Q: What does MGGAC give for rock-salt zirconium monocarbide in #225?
A: The density of states within about 0.4 eV of the Fermi level is 0.132 states/eV per atom.

Q: What does DFT-PBEsol give for the (11-20) facet of trigonal SrNi2F6 (strontium nickel fluoride) in #162 (7.8 Å film)?
A: The surface energy is 0.6 J/m².

Q: What does DFT-r2SCAN give for orthorhombic SrMg4Zn intermetallic in #51?
A: The lattice constant a is 8.613 Å, the lattice constant b is 4.462 Å and the lattice constant c is 7.966 Å.

Q: What does r²SCAN+rVV10 give for the (001) surface of CrBr2 in P42/mnm (5.6 Å film)?
A: The surface energy is 0.6 J/m².

Task: estimate the DFT-PBEsol result for TlSe-type InGaTe2 in I4/mcm.
Answer: formation energy -0.3 eV per atom

Task: estimate the DFT-HSE06 result for a neutral F-site vacancy (V_F) (site 3 of 3) in monoclinic CaCoF5 (calcium cobalt fluoride) in #15 (28-atom cell) (remark: not the ground state; doubtful: the result may owe much to the strain of another method's geometry).
Answer: calculated widest gap near the Fermi level 0.966 eV and calculated gap between filled and empty levels 0.733 eV

Task: estimate the DFT-HSE06 result for the (010) facet of monoclinic Ba2SrAl2As4 (barium strontium aluminum arsenide) in #12 (4.2 Å film).
Answer: surface energy 0.5 J/m²

Task: estimate the DFT-PBEsol result for orthorhombic LaPt2Si2 (lanthanum platinum silicide) in #69.
Answer: lattice constant a 6.004 Å, lattice constant b 6.005 Å, lattice constant c 9.937 Å, density 10.85 g/cm³, mean distance to the nearest neighbour 2.610 Å and mean distance from La to its 16 nearest neighbours 3.254 Å

Q: What does HSE06+D3(BJ) give for a neutral Te-site vacancy (V_Te) (next to 2 Ti and 1 Zr) in monoclinic ZrTiTe4 (zirconium titanium telluride) in #10 (24-atom cell)?
A: The density of states within about 0.4 eV of the Fermi level is 0.322 states/eV per atom.

Q: What does vdW-DF-cx give for the (100) surface of ZrIrAs in Imm2 (8.3 Å film)?
A: The density of states within about 0.2 eV of the Fermi level is 0.489 states/eV per atom.

Q: What does r²SCAN+rVV10 give for Ti9Ge2Te16 in R3m (far pair)?
A: The density of states within about 0.4 eV of the Fermi level is 0.484 states/eV per atom and the interaction energy of the pair (negative for attraction) is 0.143 eV.

Task: estimate the r²SCAN+SOC result for Ga on the Sn site (Ga_Sn) (next to 4 Ag, 2 Cu and 8 Ni) in tetragonal Ni8AgCu3Sn4 intermetallic in #123 (1 in 8).
Answer: density of states within about 0.4 eV of the Fermi level 0.552 states/eV per atom

Q: What does DFT-r2SCAN give for the (100) surface of MnAlGe in Pnma (9.3 Å film)?
A: The work function is 4.4 eV.

Task: estimate the DFT-r2SCAN result for the (10-11) facet of rhombohedral FeRh4Si2 (iron rhodium silicide) in #166 (6.9 Å film).
Answer: work function 4.4 eV

Task: estimate the HISS result for CaGa2SnO6 in R-3.
Answer: bulk modulus 128 GPa

Q: What does TPSSh give for a neutral Pb vacancy (next to 2 S and 2 Se) in PbCd3S3Se in Cm (32-atom cell)?
A: The calculated gap between filled and empty levels is 0.000 eV.

Q: What does DFT-HSE06 give for the tetragonal tin(II) sulfide(100) surface in #87 (16.6 Å film)?
A: The surface energy is 0.0 J/m².

Task: estimate the DFT-r2SCAN result for a neutral F self-interstitial (F_i) in trigonal NaHgBiF6 (sodium mercury bismuth fluoride) in #143 (27-atom cell).
Answer: net spin moment of the cell 1 μB and largest spin moment on one atom 0.653 μB

Q: What does DFT-HSE06 give for the (010) surface of Pb3CdSnTe5 in Cm (4.5 Å film)?
A: The electron affinity is 3.6 eV.

Q: What does PBEsol+DMFT give for the (010) facet of orthorhombic Sc3Ir2Co intermetallic in #65 (6.7 Å film)?
A: The calculated band gap is 0.0 eV.

Task: estimate the MACE-MPA-0 (machine-learned potential) result for O on the C site (O_C) (site 1 of 2) in monoclinic TaNb2C3 (tantalum niobium carbide) in #12 (1 in 18).
Answer: substitution energy -2.4 eV

Task: estimate the LDA+U result for the (100) facet of tetragonal CsGdTe4 (cesium gadolinium telluride) in #125 (13.5 Å film).
Answer: magnetic moment 1.2 μB per atom

Task: estimate the DFT-PBEsol result for P substituting for S (site 3 of 4) in Cd4Zn3S4Se3 in R3m (1 in 12) (remark: doubtful: it relaxed to a cell whose proportions differ from the given one's by over 8%).
Answer: net spin moment of the cell 0.165 μB and largest spin moment on one atom 0.034 μB

Task: estimate the DFT-PBEsol result for tetragonal SrIrPdGa2 intermetallic in #129 (remark: without LO-TO splitting).
Answer: highest zone-center phonon 223 cm⁻¹

Task: estimate the DFT-PBEsol result for the (10-10) facet of trigonal Rb2LiCrBr6 (rubidium lithium chromium bromide) in #164 (6.3 Å film).
Answer: surface energy 0.1 J/m²

Q: What does DFT-PBEsol give for the (110) facet of tetragonal Fe2Al intermetallic in #139 (10.1 Å film)?
A: The surface energy is 2.2 J/m².

Q: What does DFT-r2SCAN give for Ag substituting for Zn in Mg2ZnO3 in P-3m1 (1 in 4)?
A: The substitution energy is 3.9 eV.

Task: estimate the DFT-HSE06 result for the (11-20) surface of MgYAu4Zn2 in R-3m (6.7 Å film) (remark: doubtful).
Answer: density of states within about 0.2 eV of the Fermi level 0.375 states/eV per atom

Q: What does optB86b-vdW give for Hf2Zr2Al3 in P6/mmm?
A: The density of states within about 0.4 eV of the Fermi level is 0.588 states/eV per atom.

Q: What does DFT-PBEsol give for the (10-10) surface of FeAl6Si2 in P-62m (5.8 Å film)?
A: The work function is 4.2 eV.

Q: What does DFT-PBEsol give for the (110) facet of tetragonal HfNbIn intermetallic in #107 (7.5 Å film)?
A: The work function is 4.5 eV.

Task: estimate the DFT-PBEsol result for Hf substituting for Zr in Mg2ZrIr3 in P2/m (1 in 8).
Answer: substitution energy -0.2 eV